DFT results

With r2SCAN ΔSCF on r2SCAN+rVV10 geometries, we obtain for a surface Hf atom (bonded to 6 O, and to Cl of the adsorbate; 1.8 Å below the adsorbate-free surface's top heavy atom) beside intact adsorbed SiMe2Cl2 on hydroxylated monoclinic HfO<sub>2</sub>(-111) surface (2.3 terminal OH/nm², 2.3 bridging OH/nm²) (surface coverage 0.76 nm⁻²) (remark: its lab check passed, but had no case like this; partly dissociated, with a bond stretched by over 18%; its calibration, in a metal, may not carry over; at best metastable, as a reacted form is lower; less sure for a transition metal in a compound) a BE(Hf 4f7/2) relative to E<sub>vac</sub> of the surface prior to adsorption (single-line experimental calibration) of 21.41 eV.